DFT results

amorphous HfO2 layer between (110)-oriented tungsten electrodes with an additional 6.2 oxygen atoms per square nanometre, O atom (bonded to 4 Hf at 2.08 to 2.50 Å; 2.6 Å from the defect's centre; 3.7 Å into the amorphous HfO2 from the electrode's outer plane) at interstitial O (1.4 Å outside the electrode's outer plane) in a stack | r²SCAN ΔSCF (remark: atoms' shifts narrowly missed their lab check; one small model of the interface; the stack has a lower, rebuilt form; the oxide's binding energies are probably too high) | core-level O 1s binding energy (from the Fermi level, calibrated to one measured line) 531.43 eV
hydroxylated β-Ga2O3(010), with 5.8 terminal OH and 5.8 bridging OH per nm², surface O atom (bonded to Ga, and to Mo of the adsorbate; 1.7 Å below the adsorbate-free surface's top heavy atom) beside intact adsorbed MoF6, coverage 0.73 per nm² | PBEsol ΔSCF on r²SCAN+rVV10 geometries (remark: its lab check passed, but had no case like this; at best metastable, as a reacted form is lower; a bond of the surface opens; less sure, as electrons probably drifted into a level that the hole pulls down) | core-level O 1s binding energy (from the vacuum level of the adsorbate-free surface, calibrated to one measured line) 537.05 eV | core-level O 1s binding-energy shift (relative to the substrate's own line) 1.28 eV
clean monoclinic ZrO2(-111) slab, surface O atom (bonded to 2 Zr, and to Al of the adsorbate; level with the adsorbate-free surface's top heavy atom) beside intact adsorbed AlEt3, surface concentration Γ = 0.75 nm⁻² | r²SCAN ΔSCF on r²SCAN+rVV10 geometries (remark: its lab check passed, but had no case like this) | core-level O 1s binding energy (from the vacuum level of the adsorbate-free surface, calibrated to one measured line) 534.91 eV | core-level O 1s binding-energy shift (relative to the substrate's own line) -0.24 eV | initial-state part of the O 1s shift (relative to the substrate's own line) -0.66 eV | final-state (screening) part of the O 1s shift (relative to the substrate's own line) 0.42 eV
α-quartz SiO2(10-10) with 7.6 vicinal OH/nm², surface O atom (bonded to H and Si, and to Al of the adsorbate; donating an H bond to O; level with the adsorbate-free surface's top heavy atom) beside intact adsorbed AlMe2Cl, surface concentration Γ = 0.76 nm⁻² | HSE06 ΔSCF on r²SCAN+rVV10 geometries (remark: its lab check passed, but had no case like this) | core-level O 1s binding energy (from the vacuum level of the adsorbate-free surface, calibrated to one measured line) 539.10 eV | core-level O 1s binding-energy shift (relative to the substrate's own line) 1.01 eV
orthorhombic Hf0.5Zr0.5O2 between TiN(111) electrodes, added O atom (bonded to 6 Ti at 2.13 to 2.25 Å; 1.2 Å into the electrode from the electrode's outer plane that the polarization points towards) at O on N's site (1.2 Å into the electrode from the electrode's outer plane that the polarization points towards) in a stack | PBEsol ΔSCF on r²SCAN geometries (remark: atoms' shifts narrowly missed their lab check; one small model of the interface; the stack's own moments are left out) | core-level O 1s binding energy (from the Fermi level, calibrated to one measured line) 531.87 eV
Cl-covered Si(100)-p(2×1) with all dimers doubly occupied (one Cl per dimer Si), O atom (bonded to 2 Si of the surface) of reacted SOCl2 (split into Cl2S (with no bond to the surface) and O (on Si)), surface concentration Γ = 0.85 nm⁻² | PBEsol ΔSCF on r²SCAN+rVV10 geometries (remark: its lab check passed, but had no case like this; other products may be lower) | core-level O 1s binding energy (from the vacuum level of the adsorbate-free surface, calibrated to one measured line) 536.98 eV
amorphous HfO2 capacitor with TiN(001) electrodes, O atom (bonded to 3 Hf at 1.99 to 2.31 Å; 2.7 Å from the defect's centre; 4.0 Å into the amorphous HfO2 from the electrode's outer plane) at interstitial O (1.9 Å into the amorphous HfO2 from the electrode's outer plane) in a stack | r²SCAN ΔSCF (remark: atoms' shifts narrowly missed their lab check; one small model of the interface; the stack has a lower, rebuilt form; includes a wider rearrangement of the stack; atoms move off their sites; the oxide's binding energies are probably too high) | core-level O 1s binding energy (from the Fermi level, calibrated to one measured line) 530.69 eV
hydroxylated bixbyite In2O3(111) surface with 3.4 bridging OH groups per nm², surface O atom (bonded to 3 In, and to Ga of the adsorbate; 0.4 Å below the adsorbate-free surface's top heavy atom) beside the adsorbed product of the step O-GaEt2* + H2O → O-GaEt(OH)* + C2H6 (earlier: GaEt3 binds at O-H and loses Et as C2H6), surface concentration Γ = 0.56 nm⁻² | PBEsol ΔSCF on r²SCAN+rVV10 geometries (remark: its lab check passed, but had no case like this; the product may have lower forms) | core-level O 1s binding energy (from the vacuum level of the adsorbate-free surface, calibrated to one measured line) 534.53 eV | core-level O 1s binding-energy shift (relative to the substrate's own line) 0.47 eV
clean rutile TiO2(110), surface O atom (bonded to H and 2 Ti; level with the adsorbate-free surface's top heavy atom) beside reacted acetic acid (split into C2H3O2 (on Ti) and H (on O)), surface concentration Γ = 0.87 nm⁻² | r²SCAN ΔSCF on r²SCAN+rVV10 geometries (remark: other products may be lower) | core-level O 1s binding energy (from the vacuum level of the adsorbate-free surface, calibrated to one measured line) 537.33 eV | core-level O 1s binding-energy shift (relative to the substrate's own line) 1.27 eV | initial-state part of the O 1s shift (relative to the substrate's own line) 0.00 eV | final-state (screening) part of the O 1s shift (relative to the substrate's own line) 1.27 eV
amorphous HfO2 surface with OH at an areal density of 6.7 nm⁻², surface O atom (bonded to 3 Hf; 3.9 Å below the adsorbate-free surface's top heavy atom) beside reacted SiMe2Cl2 (split into C2H6ClSi (on O) and Cl (on Hf)), surface concentration Γ = 0.84 nm⁻² | r²SCAN ΔSCF on r²SCAN+rVV10 geometries (remark: its lab check passed, but had no case like this; one small patch, and a learned potential made the glass; other products may be lower) | core-level O 1s binding energy (from the vacuum level of the adsorbate-free surface, calibrated to one measured line) 534.18 eV | core-level O 1s binding-energy shift (relative to the substrate's own line) -0.17 eV | initial-state part of the O 1s shift (relative to the substrate's own line) -0.25 eV | final-state (screening) part of the O 1s shift (relative to the substrate's own line) 0.08 eV
bixbyite-phase Y2O3 (111) surface after fluorination (3.1 × 10¹⁴ bridging F atoms/cm²), O atom (in C2H3O2; bonded to C, and to 2 Y of the surface) of reacted acetic acid (split into C2H3O2 (on Y) and H (on O)), surface concentration Γ = 0.52 nm⁻² | HSE06 ΔSCF on r²SCAN+rVV10 geometries (remark: its lab check passed, but had no case like this; other products may be lower) | core-level O 1s binding energy (from the vacuum level of the adsorbate-free surface, calibrated to one measured line) 536.60 eV | core-level O 1s binding-energy shift (relative to the substrate's own line) 2.69 eV
(0001)-oriented hexagonal La2O3 with a hydroxylated surface carrying 10.0 OH sites per nm², O atom (in C8H20N2OTa; bonded to H and Ta; accepting an H bond from O) of the adsorbed product of the step O-Ta(NtBu)(NEt2)2* + H2O → O-Ta(NtBu)(NEt2)(OH)* + HNEt2 (earlier: Ta(NtBu)(NEt2)3 binds at O-H and loses NEt2 as HNEt2), surface concentration Γ = 0.83 nm⁻² | r²SCAN ΔSCF on r²SCAN+rVV10 geometries (remark: its lab check passed, but had no case like this; one of several forms of this termination; the surface is metastable, as it has a lower form; the product may have lower forms; a little less sure, as it converged slowly) | core-level O 1s binding energy (from the vacuum level of the adsorbate-free surface, calibrated to one measured line) 535.36 eV
bare (110) face of In0.5Ga0.5As, O atom (bonded to H and C; donating an H bond to O) of intact adsorbed hexafluoroacetylacetone (enol), surface concentration Γ = 0.69 nm⁻² | PBEsol ΔSCF on r²SCAN+rVV10 geometries (remark: its lab check passed, but had no case like this; the alloy is an ordered stand-in) | core-level O 1s binding energy (from the vacuum level of the adsorbate-free surface, calibrated to one measured line) 537.24 eV
hydroxylated (0001) surface of α-Al2O3 with a bridging OH density of 15.3 nm⁻², surface O atom (bonded to H and 2 Al, and to Ga of the adsorbate; donating an H bond to O; 0.1 Å above the adsorbate-free surface's top heavy atom) beside intact adsorbed Ga(NMe2)3, surface concentration Γ = 0.73 nm⁻² | HSE06 ΔSCF on r²SCAN+rVV10 geometries (remark: its lab check passed, but had no case like this) | core-level O 1s binding energy (from the vacuum level of the adsorbate-free surface, calibrated to one measured line) 536.10 eV | core-level O 1s binding-energy shift (relative to the substrate's own line) 1.95 eV
MIM capacitor with TiN(001) electrodes, amorphous HfO2 and amorphous SiO2 dielectrics and 1.7 added O per nm², added O atom (bonded to 5 Ti at 2.08 to 2.24 Å; in the electrode's outer plane against the amorphous HfO2) at O on N's site (in the electrode's outer plane against the amorphous HfO2) in a stack | r²SCAN ΔSCF (remark: atoms' shifts narrowly missed their lab check; one small model of the interface; the stack has a lower, rebuilt form; the oxide's binding energies are probably too high) | core-level O 1s binding energy (from the Fermi level, calibrated to one measured line) 530.76 eV
(0001) surface of β-Si3N4 with OH and NH coverages of 6.0 and 6.0 nm⁻², surface O atom (bonded to Si, and to Zr of the adsorbate; accepting an H bond from N; 0.1 Å above the adsorbate-free surface's top heavy atom) beside reacted Zr(NEtMe)4 (turned into C12H33N4Zr (with H from the slab, on O)), surface concentration Γ = 0.67 nm⁻² | HSE06 ΔSCF on r²SCAN+rVV10 geometries (remark: its lab check passed, but had no case like this; the surface is metastable, as it has a lower form; other products may be lower) | core-level O 1s binding energy (from the vacuum level of the adsorbate-free surface, calibrated to one measured line) 535.52 eV
(0001) face of wurtzite-structure ZnO after hydroxylation, carrying 5.6 OH bridges per nm², surface O atom (bonded to H and Zn, and to Si of the adsorbate; donating an H bond to O; 0.6 Å above the adsorbate-free surface's top heavy atom) beside intact adsorbed SiH2I2, surface concentration Γ = 0.92 nm⁻² | HSE06 ΔSCF on r²SCAN+rVV10 geometries (remark: its lab check passed, but had no case like this; the slab has an unscreened polarization field; the slab's own field lowers the top's lines by roughly 0.2 eV against the substrate's; at best metastable, as a reacted form is lower; a bond of the surface opens) | core-level O 1s binding energy (from the vacuum level of the adsorbate-free surface, calibrated to one measured line) 534.75 eV | core-level O 1s binding-energy shift (relative to the substrate's own line) 1.64 eV
clean Si0.5Ge0.5(100)-p(2×2) with buckled dimers, O atom (bonded to Mo) of intact adsorbed MoO2Cl2, surface concentration Γ = 0.82 nm⁻² | HSE06 ΔSCF on r²SCAN+rVV10 geometries (remark: its lab check passed, but had no case like this; one random arrangement of the alloy; at best metastable, as a reacted form is lower; less sure, as electrons probably drifted into a level that the hole pulls down) | core-level O 1s binding energy (from the vacuum level of the adsorbate-free surface, calibrated to one measured line) 536.07 eV
clean (111) surface of aluminum, O atom (bonded to 3 Al of the surface) of reacted Mo(CO)6 (split into C6MoO5 (on Al) and O (on Al)), surface concentration Γ = 0.91 nm⁻² | r²SCAN ΔSCF on r²SCAN+rVV10 geometries (remark: its lab check passed, but had no case like this; other products may be lower) | core-level O 1s binding energy (from the Fermi level, calibrated to one measured line) 530.88 eV
amorphous InGaZnO4 with 6.9 OH per nm², surface O atom (bonded to Zn and 2 Ga, and to Ta of the adsorbate; 0.6 Å below the adsorbate-free surface's top heavy atom) beside the adsorbed product of the step O-H* + O-Ta(NtBu)(NEt2)2* → (O)2Ta(NtBu)(NEt2)* + HNEt2 (earlier: Ta(NtBu)(NEt2)3 binds at O-H and loses NEt2 as HNEt2), coverage 0.86 per nm² | r²SCAN ΔSCF on r²SCAN+rVV10 geometries (remark: its lab check passed, but had no case like this; one small patch, and a learned potential made the glass; the surface is metastable, as it has a lower form; the product may have lower forms) | core-level O 1s binding energy (from the vacuum level of the adsorbate-free surface, calibrated to one measured line) 535.01 eV | core-level O 1s binding-energy shift (relative to the substrate's own line) 0.46 eV | initial-state part of the O 1s shift (relative to the substrate's own line) 0.08 eV | final-state (screening) part of the O 1s shift (relative to the substrate's own line) 0.38 eV
clean (100) surface of copper, O atom (bonded to H, and to 4 Cu of the surface) of intact adsorbed OH, surface concentration Γ = 0.99 nm⁻² | r²SCAN ΔSCF on r²SCAN+rVV10 geometries | core-level O 1s binding energy (from the Fermi level, calibrated to one measured line) 531.40 eV
(OH + H)/AlN(10-10) (one Al-OH bond per top Al, one N-H bond per top N), surface O atom (bonded to Al, and to Al of the adsorbate; 0.1 Å below the adsorbate-free surface's top heavy atom) beside intact adsorbed AlCl3, surface concentration Γ = 1.08 nm⁻² | r²SCAN ΔSCF on r²SCAN+rVV10 geometries (remark: its lab check passed, but had no case like this; the surface is metastable, as it has a lower form; a bond of the surface opens) | core-level O 1s binding energy (from the vacuum level of the adsorbate-free surface, calibrated to one measured line) 534.70 eV
hydroxylated MgO(111) (13.1 bridging OH/nm²), surface O atom (bonded to 2 H and 3 Mg; donating an H bond to Br, donating 2 H bonds to O; 0.2 Å above the adsorbate-free surface's top heavy atom) beside reacted HBr (split into Br (with no bond to the surface) and H (on O)), surface concentration Γ = 1.09 nm⁻² | r²SCAN ΔSCF on r²SCAN+rVV10 geometries (remark: its lab check passed, but had no case like this; other products may be lower) | core-level O 1s binding energy (from the vacuum level of the adsorbate-free surface, calibrated to one measured line) 536.16 eV | core-level O 1s binding-energy shift (relative to the substrate's own line) 3.93 eV | initial-state part of the O 1s shift (relative to the substrate's own line) 3.20 eV | final-state (screening) part of the O 1s shift (relative to the substrate's own line) 0.73 eV
bare C54-TiSi2(001), O atom (in CH3O; bonded to C, and to Ti of the surface) of reacted SiMe3(OMe) (split into C3H9Si (on Si and Ti) and CH3O (on Ti)), coverage 0.64 per nm² | r²SCAN ΔSCF on r²SCAN+rVV10 geometries (remark: its lab check passed, but had no case like this; the thin slab distorts; the surface is metastable, as it has a lower form; other products may be lower) | core-level O 1s binding energy (from the Fermi level, calibrated to one measured line) 531.07 eV
amorphous Si2N2O with 1.7 NH2, 3.4 OH and 3.4 NH per nm², O atom (bonded to N and Si of the surface) of adsorbed atomic O, coverage 0.85 per nm² | r²SCAN ΔSCF on r²SCAN+rVV10 geometries (remark: its lab check passed, but had no case like this; one small patch, and a learned potential made the glass; the surface is metastable, as it has a lower form; a bond of the surface opens) | core-level O 1s binding energy (from the vacuum level of the adsorbate-free surface, calibrated to one measured line) 537.09 eV | core-level O 1s binding-energy shift (relative to the substrate's own line) 0.74 eV | initial-state part of the O 1s shift (relative to the substrate's own line) 0.84 eV | final-state (screening) part of the O 1s shift (relative to the substrate's own line) -0.10 eV
bare (111) face of Cu2O, surface O atom (bonded to 3 Cu, and to Si of the adsorbate; 0.2 Å above the adsorbate-free surface's top heavy atom) beside reacted Si2Cl6 (split into Cl4Si2 (on Cu and O) and 2 × Cl (on Cu)), surface concentration Γ = 0.81 nm⁻² | r²SCAN ΔSCF on r²SCAN+rVV10 geometries (remark: its lab check passed, but had no case like this; another termination may be more stable; the surface is metastable, as it has a lower form; other products may be lower) | core-level O 1s binding energy (from the vacuum level of the adsorbate-free surface, calibrated to one measured line) 536.63 eV | core-level O 1s binding-energy shift (relative to the substrate's own line) 0.89 eV | initial-state part of the O 1s shift (relative to the substrate's own line) 0.15 eV | final-state (screening) part of the O 1s shift (relative to the substrate's own line) 0.74 eV
clean (010) face of orthorhombic NiSi (Pnma, shortest axis b), O atom (bonded to C; O-C 1.16 Å; one of 3 alike) of intact adsorbed Ni(CO)4, surface concentration Γ = 0.89 nm⁻² | PBEsol ΔSCF on r²SCAN+rVV10 geometries (remark: its lab check passed, but had no case like this; the thin slab distorts; the surface is metastable, as it has a lower form; partly dissociated, with a bond stretched by over 18%; at best metastable, as a reacted form is lower) | core-level O 1s binding energy (from the Fermi level, calibrated to one measured line) 532.00 eV
amorphous ZrO2 between TiN(001) electrodes with 5.2 more O per nm², O atom (bonded to 1 Ti at 1.87 Å and 2 Zr at 2.12 to 2.22 Å; 2.8 Å from the defect's centre; 1.9 Å into the amorphous ZrO2 from the electrode's outer plane) at F on O's site (1.9 Å into the amorphous ZrO2 from the electrode's outer plane) in a stack | r²SCAN ΔSCF (remark: atoms' shifts narrowly missed their lab check; one small model of the interface; the oxide's binding energies are probably too high) | core-level O 1s binding energy (from the Fermi level, calibrated to one measured line) 530.04 eV
GaN(0001) with 0.75 ML NH2 and 0.25 ML NH3 together capping every top Ga atom, O atom (in C5HF6O2, which has no bond to the surface; bonded to C; accepting an H bond from N; one of 2 alike) of reacted hexafluoroacetylacetone (enol) (split into C5HF6O2 (with no bond to the surface) and H (on N)), surface concentration Γ = 0.95 nm⁻² | PBEsol ΔSCF on r²SCAN+rVV10 geometries (remark: its lab check passed, but had no case like this; the slab has an unscreened polarization field; the slab's own field lowers the top's lines by roughly 0.2 eV against the substrate's; other products may be lower) | core-level O 1s binding energy (from the vacuum level of the adsorbate-free surface, calibrated to one measured line) 535.30 eV
Mo(110)-(2×1)-O (θ = 1/2, 3-fold hollow sites), O atom (in ClMoO2; bonded to Mo, and to 2 Mo of the surface) of the adsorbed product of the step MoO2Cl2 → MoO2Cl* + Cl*, surface concentration Γ = 0.89 nm⁻² | r²SCAN ΔSCF on r²SCAN+rVV10 geometries (remark: its lab check passed, but had no case like this; the product may have lower forms) | core-level O 1s binding energy (from the Fermi level, calibrated to one measured line) 530.44 eV
Si3N4/GaN (polar faces), added O atom (bonded to 1 H at 0.96 Å and 1 Si at 1.64 Å with an angle of 122°; 1.2 Å into the amorphous Si3N4 from the interface at the N face (000-1) of GaN) at a Si dangling bond (backed by three N) with added OH (charge 0; 1.4 Å into the amorphous Si3N4 from the interface at the N face (000-1) of GaN) in a stack | r²SCAN ΔSCF on HSE06 geometries (remark: atoms' shifts narrowly missed their lab check; one small model of the interface) | core-level O 1s binding energy (from the valence band maximum of GaN, calibrated to one measured line) 530.44 eV
Pt(111) slab with a p(2×2) array of O adatoms in threefold fcc positions (¼ monolayer), O atom (in C8H10O2Ru; bonded to C; the lower in binding energy of 2 such) of the adsorbed product of the step Ru(dmbd)(CO)3 → Ru(dmbd)(CO)2* + CO* (dmbd = 2,3-dimethylbutadiene), surface concentration Γ = 0.94 nm⁻² | PBEsol ΔSCF on r²SCAN+rVV10 geometries (remark: its lab check passed, but had no case like this; the program warned about the relaxation's electronic state; the product may have lower forms) | core-level O 1s binding energy (from the Fermi level, calibrated to one measured line) 531.09 eV